Task: estimate the r2SCAN meta-GGA result for Zn<sub>4</sub>Ta<sub>2</sub>O<sub>9</sub> [Pbcn, orthorhombic].
Answer: Zn 3d orbital occupancy per atom 9.9, zinc 3d band centre (filled states only, valence band top at zero) -4.44 eV, Ta 5d orbital occupancy per atom 2.3, tantalum 5d band centre (filled states only, valence band top at zero) -3.96 eV, O 2p orbital occupancy per atom 5.1 and oxygen 2p band centre (filled states only, valence band top at zero) -2.85 eV

Task: estimate the r2SCAN meta-GGA result for Mg4Rh3Zn [I4/mmm].
Answer: Rh 4d orbital occupancy per atom 8.9, band center ε_4d − E<sub>F</sub> of occupied Rh states -2.00 eV, Zn 3d orbital occupancy per atom 10 and band center ε_3d − E<sub>F</sub> of occupied Zn states -7.62 eV

Q: What does r2SCAN+U give for Rb<sub>4</sub>CaPu<sub>3</sub>O<sub>12</sub> [Im-3m, cubic]?
A: The O 2p orbital occupancy per atom is 4.7 and the oxygen 2p band centre (filled states only, valence band top at zero) is -2.60 eV.

Task: estimate the r2SCAN meta-GGA result for Y<sub>8</sub>C<sub>3</sub>OS<sub>4</sub> [R-3m, rhombohedral].
Answer: S 3p orbital occupancy per atom 4.7 and band center ε_3p − E<sub>F</sub> of occupied S states -4.83 eV

Q: What does r2SCAN meta-GGA give for Y<sub>2</sub>Pd<sub>2</sub>In [Cmmm, orthorhombic]?
A: The Y 4d orbital occupancy per atom is 1.9, the band center ε_4d − E<sub>F</sub> of occupied Y states is -2.39 eV, the Pd 4d orbital occupancy per atom is 9.3, the band center ε_4d − E<sub>F</sub> of occupied Pd states is -3.42 eV, the In 5s orbital occupancy per atom is 1.2 and the band center ε_5s − E<sub>F</sub> of occupied In states is -5.69 eV.

Task: estimate the r2SCAN meta-GGA result for FrCOF<sub>3</sub> [P2<sub>1</sub>/c, monoclinic].
Answer: C 2p orbital occupancy per atom 1.3, carbon 2p band centre (filled states only, valence band top at zero) -6.64 eV, O 2p orbital occupancy per atom 4.8, oxygen 2p band centre (filled states only, valence band top at zero) -1.41 eV, F 2p orbital occupancy per atom 5.4 and fluorine 2p band centre (filled states only, valence band top at zero) -3.83 eV

Q: What does r2SCAN meta-GGA give for Sm<sub>2</sub>O<sub>2</sub>Se [P-3m1, trigonal]?
A: The Sm 5d orbital occupancy per atom is 1.4, the samarium 5d band centre (filled states only, valence band top at zero) is -3.20 eV, the O 2p orbital occupancy per atom is 4.9, the oxygen 2p band centre (filled states only, valence band top at zero) is -3.06 eV, the Se 4p orbital occupancy per atom is 4.7 and the selenium 4p band centre (filled states only, valence band top at zero) is -1.62 eV.

Q: What does r2SCAN meta-GGA give for Sr<sub>3</sub>In<sub>2</sub>Ge [Cmcm, orthorhombic]?
A: The Ge 4p orbital occupancy per atom is 3.7 and the band center ε_4p − E<sub>F</sub> of occupied Ge states is -1.49 eV.

Q: What does r2SCAN meta-GGA give for Mg<sub>3</sub>Rh<sub>2</sub>Ag<sub>3</sub> [P-62m, hexagonal]?
A: The Rh 4d orbital occupancy per atom is 9.0, the band center ε_4d − E<sub>F</sub> of occupied Rh states is -1.77 eV, the Ag 4d orbital occupancy per atom is 9.9 and the band center ε_4d − E<sub>F</sub> of occupied Ag states is -4.87 eV.

Task: estimate the r2SCAN+U result for Cr<sub>5</sub>O<sub>9</sub> [P-1, triclinic].
Answer: Cr 3d orbital occupancy per atom 4.0, band center ε_3d − E<sub>F</sub> of occupied Cr states -3.27 eV, O 2p orbital occupancy per atom 4.9 and band center ε_2p − E<sub>F</sub> of occupied O states -4.12 eV

Q: What does r2SCAN meta-GGA give for La<sub>3</sub>ONSe<sub>2</sub> [C2/m, monoclinic]?
A: The La 5d orbital occupancy per atom is 1.6, the lanthanum 5d band centre (filled states only, valence band top at zero) is -2.18 eV, the La 4f orbital occupancy per atom is 0.2, the lanthanum 4f band centre (filled states only, valence band top at zero) is -1.15 eV, the O 2p orbital occupancy per atom is 4.7 and the oxygen 2p band centre (filled states only, valence band top at zero) is -2.58 eV.

Task: estimate the r2SCAN meta-GGA result for Y<sub>4</sub>GaSi<sub>3</sub> [Pmm2, orthorhombic].
Answer: Si 3p orbital occupancy per atom 3.0 and band center ε_3p − E<sub>F</sub> of occupied Si states -2.90 eV